Calculated properties

We ran r2SCAN on cubic AgTeF₆ (No. 225) and found that its relative mass loss Δm/m0 for the first F₂ release step is 5.4 %.